Computed values

[HSE06] LaMo3(BO3)4 (R32): computed least direct gap = 4.02 eV
[r2SCAN] ThSc4Mg3 (P4/mmm): colour CIELAB (L*) = 83, colour CIELAB (a*) = 0.00, colour CIELAB (b*) = -2, colour CIELAB (C*) = 2
[r2SCAN] Ni5Ga3Si2 (Cmcm): states at the Fermi level per eV per atom of its element (Ni 3d) = 0.42, states at the Fermi level per eV per atom of its element (Ga 4s) = 0.033, states at the Fermi level per eV per atom of its element (Ga 4p) = 0.18, states at the Fermi level per eV per atom of its element (Si 3p) = 0.21
[r2SCAN] CrPt9In2 (P4/mmm): mean Bader basin volume (Cr) = 9.4 Å³, mean Bader basin volume (Pt) = 17.1 Å³, mean Bader basin volume (In) = 12.7 Å³